{"compound": "HfO2", "space_group": "Pca21", "system": "Mg on Hf's site next to interstitial H, charge 0, spin 1/2, about C1 symmetry, nucleus: Hf with 7 O at 2.02 to 2.24 Å, 2.24 Å from the atom with the most spin", "method": "HSE06", "remark": "this charge is never the stable one; the electron may be partly the host's own; the isotropic part lacks core polarization", "¹⁷⁷Hf principal hyperfine coupling constant (smallest in magnitude) [MHz]": -15.4, "¹⁷⁷Hf principal hyperfine coupling constant (middle by magnitude) [MHz]": -16.2, "principal component of A(¹⁷⁷Hf) with the largest absolute value [MHz]": -16.7}
{"compound": "clean RuAl(110) surface", "system": "ordered monolayer of C6H6O (R-OH → RO* + ½ H2, R = phenyl), 3.19 molecules per nm², 2 per cell", "method": "rev-vdW-DF2", "remark": "not checked against measurements; r2SCAN+rVV10's magnetism here may be an artefact", "bare-surface work function Φ0 [eV]": 4.95}
{"compound": "fluorine substituting for oxygen in amorphous gallium zinc oxide with Ga:Zn = 2:1", "system": "Fermi level at the conduction band minimum, against ½F2 and ½O2", "method": "HSE06 (relaxed in HSE06)", "remark": "a learned potential made the glass; not checked against measurements", "standard deviation of the formation energy over sites, charge state +1 [eV]": 0.42, "standard deviation of the formation energy over sites, charge state -1 [eV]": 0.51}
{"compound": "In-Zn-O in the amorphous phase (In:Zn at. ratio 1:2)", "system": "H atom (neighbours Zn at 1.61 Å (which has 3 O); nearest O at 2.52 and 2.79 Å; H at 1.54 Å) at two interstitial H from a split H2 (charge 0; as one H on metal and a hydroxyl; the metals nearest to either H are Zn at 1.6 Å, Zn at 2.4 Å, Zn at 2.4 Å, Zn at 2.5 Å and In at 2.6 Å)", "method": "HSE06 on r²SCAN geometries", "remark": "such values missed their lab check, which had only other elements; a learned potential made the glass", "²H quadrupole coupling C_Q (eQV_zz/h) [MHz]": 0.053, "η (EFG)": 0.27}
{"compound": "HO₂⁻ cleavage of the Si–N bond in Si(NH₂)₂(OH)–NH₂ (Si3N4 cluster model) in aqueous solution, without O–O bond scission", "system": "3 further explicit waters, etchant at 1 mol/L, associative path", "method": "ωB97M-V/SMD//B3LYP-D4", "remark": "this method missed its lab check; the change with temperature is unreliable; ωB97M-V's Si-N barriers are far below those from measured etch rates", "Gibbs free energy barrier at 80 °C (largest rise from the reactants or any preceding minimum) [kJ mol⁻¹]": 48.4, "log10 k (Eyring, per bond, k in s⁻¹, 80 °C, 1 M etchant)": 5.7}
{"compound": "NbC", "space_group": "Fm-3m", "system": "fluorine trapped by the niobium vacancy, F next to 5 Nb and 7 C, host C displaced off the lattice sites", "method": "r2SCAN", "remark": "not checked against measurements", "ZPE-uncorrected E_bind(F_i–vacancy) with attraction taken as positive [eV]": 3.51, "interstitial F–vacancy binding energy including zero-point energy (positive = attractive) [eV]": 3.51}
{"compound": "In-Zn-O in the amorphous phase (In:Zn at. ratio 1:5)", "system": "Zn atom (bonded to 4 O at 1.98 to 2.07 Å), defect-free, quenched sample 6", "method": "r²SCAN with semicore states", "remark": "such values missed their lab check; a learned potential made the glass", "⁶⁷Zn C_Q [MHz]": 21.3}
{"compound": "Si–N bond cleavage by aqueous OH⁻ in the silicon nitride cluster model Si(OH)₃-NH₂", "system": "6 further explicit waters, etchant at 1 mol/L, associative path", "method": "ωB97M-V/SMD//B3LYP-D4", "remark": "this method missed its lab check; ωB97M-V's Si-N barriers are far below those from measured etch rates", "Gibbs free energy barrier at 25 °C (largest rise from the reactants or any preceding minimum) [kJ mol⁻¹]": 49.5, "log10 k (Eyring, per bond, k in s⁻¹, 25 °C, 1 M etchant)": 4.1, "decimal logarithm of the second-order Eyring rate coefficient per bond in dm³ mol⁻¹ s⁻¹ at 25 °C and infinite dilution": 6.9}
{"compound": "amorphous In-Ga-Zn oxide (In:Ga:Zn = 2:1:3)", "system": "O atom (bonded to 1 Ga and 3 Zn; 3.28 Å from the defect) at an O vacancy (charge 0; the missing O was bonded to 3 In; nearest metals In at 1.9 Å, In at 2.0 Å, In at 2.6 Å, Ga at 2.7 Å and Ga at 3.2 Å)", "method": "HSE06 on r²SCAN geometries", "remark": "such values missed their lab check; a learned potential made the glass; the sign means little, as η is near 1", "C_Q(¹⁷O) [MHz]": 1.43}
{"compound": "O dangling bond (backed by one Ge) with added H near the interface of GeO2 on Ge(111)", "system": "5.3 Å into the amorphous GeO2 from interface 2", "method": "HSE06", "remark": "one site in one model", "total spin magnetic moment (q = 0) [μB]": 0.00}
{"compound": "V_O near an interface of Hf₀.₅Zr₀.₅O₂/SiO₂/Si(001)", "system": "2.1 Å into the amorphous SiO2 from interface 2, the first interface of SiO2 with Hf0.5Zr0.5O2, at a site bonded to 2 Si", "method": "HSE06", "remark": "one site in one model; a metastable level; includes a wider rearrangement of the stack; not converged with the cell's size; this method missed its lab check", "Fermi energy relative to the Si VBM at which charge states +2 and +1 are equally stable [eV]": 0.30, "separation of the Si conduction-band bottom from the +2/+1 charge-state transition level, E_CBM − ε [eV]": 0.83, "(+2/+1) charge transition level above the VBM of amorphous SiO₂ [eV]": 3.94, "depth of the (+2/+1) defect level below the conduction band edge of amorphous SiO₂ [eV]": 3.53, "(+2/+1) charge transition level above the VBM of amorphous Hf₀.₅Zr₀.₅O₂ [eV]": 3.40, "depth of the (+2/+1) defect level below the conduction band edge of amorphous Hf₀.₅Zr₀.₅O₂ [eV]": 1.90}
{"compound": "monoclinic ZrO2", "space_group": "P21/c", "system": "La on Zr's site next to N on O's site, charge +1, spin 1/2, on the O site with 3 Zr at a mean 2.09 Å, about C1 symmetry, nucleus: N with 1 O at 1.38 Å, 2 Zr at 2.18 to 2.31 Å and 1 La at 2.94 Å, part of the defect and with the most spin", "method": "PBEsol on HSE06 geometries", "isotropic ¹⁴N hfcc [MHz]": 19.7, "¹⁴N anisotropic hyperfine constant b (A∥ = a + 2b) [MHz]": 35.0, "¹⁴N quadrupole coupling constant e²qQ/h [MHz]": -6.14, "N↑ − N↓ in the atom's Voronoi cell [electrons]": 0.693}
{"compound": "bare Ta(110) substrate", "system": "ordered monolayer of the sulfonic acid C4H10O3S (R-SO3H → RSO3* + ½ H2, R = butyl), 4.35 molecules per nm², 1 per cell", "method": "optB88-vdW on rev-vdW-DF2 geometries", "remark": "not checked against measurements", "average reaction energy per adsorbate (uncoated surface and gas as reference, negative = favourable) [eV]": -2.99}
{"compound": "Ru at the Σ9 (114)[1-10] symmetric tilt grain boundary in fcc Ir", "system": "substituting for Ir, 0.8 solute atoms per nm²", "method": "PBEsol + Landauer transport", "remark": "the same calculation in r2SCAN missed its lab check on pure metals' clean boundaries; a lower structure may exist; the solute hardly binds there; the solute's site lies off the boundary plane; may not be converged", "increase in resistance-area product over the clean boundary [fΩ m²]": 0.002, "areal resistance [fΩ m²]": 0.545, "mean electron reflection probability [%]": 52.9, "area-normalised Landauer conductance, G/A [×10¹⁵ S/m²]": 0.9708}
{"compound": "amorphous In-Ga-Zn-O (In:Ga:Zn = 2:3:1)", "system": "O atom (neighbours Ga at 1.84 Å (which has 4 O), Ga at 2.05 Å (5 O), Zn at 2.14 Å (5 O), Zn at 2.34 Å (4 O)), defect-free, quenched sample 3, 1 eV broadening, energy scale calibrated to ZnO's measured peak", "method": "r²SCAN with half a core hole", "remark": "not checked against measurements; a learned potential made the glass", "O K-edge absorption intensity at the top of peak 1 of 2 (as a cross section) [Mb]": 1.57, "X-ray absorption cross-section σ at the 2nd of 2 O K-edge peaks [Mb]": 0.64}
{"compound": "bare Mo(110)", "system": "band of the antisymmetric C-H stretch of CH3 bonded to Al (2 modes per cell) at the reacting site after the step AlHMe2 → AlMe2* + H*, 1.1 nm² cell", "method": "r²SCAN+rVV10", "remark": "the product may have lower forms", "mean length of the bonds involved in the stretch [Å]": 1.095, "longitudinal Cartesian force constant between the bonded atoms [eV/Å²]": 30.0}